[transition-state theory on rev-vdW-DF2//r²SCAN+rVV10] a-Al2O3 (7.2 OH/nm²), bis(cyclopentadienyl)dihydridomolybdenum adsorbed on a full inhibitor layer of (dimethylamino)trimethylsilane (bound by SiMe3(NMe2) + H* → SiC3H9* + C2H7N; 2.7 per nm²), 1.11 nm² slab cell, gas phase at 10 Pa (remark: not checked against measurements; one patch of a glass that a learned potential made; the slab has a lower form; with estimated vibrations): log10 θ_eq of the intact molecule at 250 °C, neglecting reactions = -8.3
[rev-vdW-DF2] decomposition of surface-bound AlHBr2 to surface-bound AlBr2 and hydrogen adatom on W(110): d_TS(Al-H), breaking bond = 2.16 Å, ν‡ (magnitude of the imaginary frequency, fixed slab) = 616 cm-1, Bader charge on the adsorbate in the transition state (net) = -0.14 e, zero-point energy correction to the forward activation energy = -0.07 eV
[transition-state theory on ωB97M-V//r²SCAN+rVV10] a-Si3N4 with 4.3 NH2/nm² and 4.3 NH/nm², reaction N-H* + MoO2Cl2 → N-MoO2Cl* + HCl at a full inhibitor layer of CF3C2H4SH (bound by CF3C2H4SH + NH2* → C3H4SF3* + NH3; 3.4 per nm²), 1.16 nm² slab cell, gas phase at 10 Pa (remark: not checked against measurements; an unconfirmed saddle; its edge-sharing tetrahedra may be unusually reactive; one patch of a glass that a learned potential made; the separated products may be too high; the slab has a lower form; with estimated vibrations): log10 of the net rate per site in s⁻¹ at 250 °C, ignoring competing reactions = -10.7, log10 of the net rate per site in s⁻¹ at 400 °C, ignoring competing reactions = -8.3, log10 of the net rate per site in s⁻¹ at 550 °C, ignoring competing reactions = -6.8
[rev-vdW-DF2] SiFI adsorbed on Si-terminated MnP-type RhSi(011) (axes b < a < c): shortest interfacial Si–Rh bond, adsorbate Si to surface Rh = 2.31 Å, shortest interfacial I–Si bond, adsorbate I to surface Si = 2.82 Å, r(F–Si) within the adsorbate = 1.61 Å, r(Si–I) within the adsorbate = 2.65 Å
[transition-state theory on optB88-vdW//r²SCAN+rVV10] bare Cu(111), bis(ethylcyclopentadienyl)ruthenium adsorbed on a full inhibitor layer of 3-hexyne (bound by hexyne → C6H9* + ½ H2; 2.7 per nm²), 1.48 nm² cell (remark: not checked against measurements; with estimated vibrations): Arrhenius desorption activation energy of the intact molecule at 250 °C = 0.69 eV, log10(k_des/s⁻¹) for molecular desorption at 150 °C = 10.1, log10(k_des/s⁻¹) for molecular desorption at 250 °C = 11.6, log10(k_des/s⁻¹) for molecular desorption at 350 °C = 12.7
[r2SCAN] the fcc Al(111) / 3.2 O atoms per nm² / fcc Al(111) junction, listed from the bottom up, close-packed rows parallel, the two leads aligned (remark: this method missed its lab check; an idealized interface): W_sep (weakest cleavage plane) = 1.43 J/m2
[r²SCAN with semicore states] amorphous oxide of In and Zn in the atomic ratio 1:2, O atom (bonded to 1 In and 3 Zn at 1.93 to 2.14 Å), defect-free, melt-quenched sample 2 (remark: such values missed their lab check; a learned potential made the glass): ¹⁷O quadrupole coupling constant (C_Q) = 3.02 MHz
[harmonic transition-state theory on RPBE//rev-vdW-DF2] reaction Cu(dmap)2* → Cu(CH3N(CH3)CH2CH(CH2)O)(dmap)* + H* on Al-terminated θ-CuAl2(001), dmap: 1-dimethylamino-2-propoxide (remark: a bond is so stretched that an adsorbate may be little more than its pieces): log10(k_rev/s⁻¹) at 300 °C, per site at unit coverages = 4.6
[PBE0-D3(BJ)] gas-phase reaction SiMe4 + H2O → SiMe3(OH) + CH4 (remark: not checked against measurements; the barrier from the reactants' complex may be much higher): enthalpy of activation, ΔH‡, at T = 298 K for a single step, with separated reactants as the zero of enthalpy = 190.2 kJ mol⁻¹, single-step activation entropy from isolated reactants at T = 298 K, p = 1 bar = -136 J/(mol K)
[r2SCAN] amorphous In-Ga-Zn-O (In:Ga:Zn = 4:2:3), In atom (bonded to 5 O and 1 H; to 6 O without the defect; 2.05 Å from the defect) at an O vacancy holding two H (charge +2; as one H on metal and a hydroxyl; the missing O was bonded to 3 In; nearest metals In at 2.0 Å, In at 2.2 Å, In at 2.2 Å, Ga at 3.0 Å and Zn at 3.1 Å) (remark: not checked against measurements; a learned potential made the glass; without the cell's charged background, about 0.2 eV higher per unit of positive charge; with the core hole its sign may differ): initial-state In 1s core-level shift (CLS) from the mean In binding energy in the defect-free film = 0.56 eV, initial-state chemical shift of the In 1s XPS binding energy from the same atom's defect-free value = 0.66 eV
[RPBE//rev-vdW-DF2] the reaction Ir(CH2CHCH2)(CH2CHCH)* → Ir(CH2CHCH2)* + CH2CHCH* on Ir(111): forward barrier E_a,fwd, referenced to the adsorbed reactant = 0.30 eV
[DD-r²SCAN] α-quartz SiO2 [No. 154], tin–vacancy defect pair (Sn(Si)–V(O)), overall spin moment 1 μB when the defect charge is +1, 0 μB when it is 0 (remark: one charge is never the lowest (negative U)): (+/0) level relative to the valence band maximum = 3.54 eV, donor ionization energy (+/0) = 7.04 eV
[rev-vdW-DF2] subsurface interstitial O under the Si-terminated IrSi(011) surface, axes b < a < c, the most weakly bound atom of an adsorbed layer of 5.1 O atoms/nm² (4 per cell), with the others left on the surface, most stable site up to 2.15 Å deep (remark: the layer reconstructs the surface, and other reconstructions may be lower; a whole plane shifted sideways, so it may depend on the slab's size; metastable, as a structure with another adatom moved lies lower): O z-coordinate relative to the top atoms of the clean slab (positive towards vacuum) = -1.70 Å, minimum O–Si interatomic distance = 1.70 Å, minimum O–Ir interatomic distance = 2.11 Å, minimum separation between this O and the remaining O adatoms = 2.69 Å, AIM atomic charge q_O = -1.21 e
[HSE06 on r²SCAN geometries] a-InGaZnO4 at a low density of 5.53 g/cm³, O atom (bonded to 2 In and 2 Zn; 2.93 Å from the defect) at an O vacancy holding one H (charge +1; as H on metal; the missing O was bonded to 2 In and 1 Ga; nearest metals In at 2.1 Å, In at 2.2 Å, Ga at 2.9 Å, Zn at 3.8 Å and Zn at 4.1 Å) (remark: such values missed their lab check; a learned potential made the glass): ¹⁷O quadrupole coupling constant (C_Q) = -3.31 MHz
[binary-encounter-Bethe (BEB) theory on Hartree-Fock orbitals with an ωB97M-V threshold] gaseous MoOCl(NEt2), name: chloro(diethylamido)oxomolybdenum (remark: not checked against measurements; its ionization threshold is unsure; Hartree-Fock's electronic state may differ from DFT's; a ground state's spin is unsure): k_iz (Maxwellian, T_e = 2 eV) = 4.2e-16 m³/s, k_iz (Maxwellian, T_e = 3 eV) = 3.4e-15 m³/s, k_iz (Maxwellian, T_e = 5 eV) = 2.3e-14 m³/s, k_iz (Maxwellian, T_e = 10 eV) = 1.3e-13 m³/s
[HSE06] monoclinic HfO2, substitutional tellurium impurity at the oxygen site (Te(O)), O site in a shell of 4 Hf, mean radius 2.20 Å, charge states +6 and +5 with net moments of 0 μB and 1 μB respectively (remark: it has rearranged away from the named sites; one charge is never the lowest (negative U); an unsure charge correction; one vibration describes it poorly; the host also self-traps holes; such barriers missed their lab check, and real ones can be far lower): classical hole capture barrier at charge +5 from the configuration coordinate diagram = 0.12 eV, Marcus barrier for hole capture in charge state +5 = 0.08 eV